transition-state theory on rev-vdW-DF2//r²SCAN+rVV10 run on non-crystalline SiO2 with 4.1 surface OH groups per square nanometer, reaction [C2H3O2]* + WCl5 → Cl* + [C2H3O2]WCl4 at a full inhibitor layer of acetic acid (bound by AcOH + OH* → C2H3O2* + H2O; 3.4 per nm²), lateral cell area 1.45 nm², under 10 Pa of gas (remark: not checked against measurements; one patch of a glass that a learned potential made; the slab has a lower form; with estimated vibrations) finished: Arrhenius desorption energy E_des of the gaseous product, T = 400 °C = 0.67 eV, log10[k_des(product) (s⁻¹)] at 400 °C = 13.0
r²SCAN+rVV10 run on wz-ZnO with a cation-site Mg concentration of 41.7%, no applied stress, one SQS realization with cell contents Zn28Mg20O48, uniformly poled (one domain) (remark: not checked against measurements) finished: piezoelectric stress coefficient e33 = 1.50 C m⁻², piezoelectric stress coefficient e31 = -0.66 C m⁻², piezoelectric stress coefficient e15 = -0.47 C m⁻², effective piezoelectric stress coefficient e31,f of a clamped film = -1.52 C m⁻²